Calculations on a neutral Mg vacancy (site 1 of 5) in CaMg14Zr [P4/mmm] (32-atom cell, from the pure elements) with SevenNet-l3i5 (machine-learned potential) yield a ΔE_f of 0.98 eV.